{"formula": "WMoSTe3", "sg": "Pmc21", "case": "sheet, 2 layers", "xc": "DFT (LDA)", "remark": "doubtful", "conduction band minimum below the vacuum level [eV]": 3.9}